First-principles data

* δ-HfN, compare: structure: LDA against the same structure relaxed again energy in LDA above the lower structure in its try's report 16 meV per atom
* orthorhombic YNiSi (yttrium nickel silicide) (Pnma, no. 62), compare: structure: LDA against the same structure relaxed again energy in LDA above the lower structure in its try's report -22 meV per atom